Compound	Case	Functional	Remark	1-standard-deviation spread of the O 1s XPS chemical shift over 24 sites [eV]
amorphous Ga-Zn mixed oxide with a molar Ga-to-Zn ratio of 5:1	O atom (of those within 4 Å) whose 1s level changes most at an O vacancy holding one H (charge +1)	LAK ΔSCF on r²SCAN geometries	not checked against measurements; a learned potential made the glass; some sites include a lasting rearrangement of the glass	0.57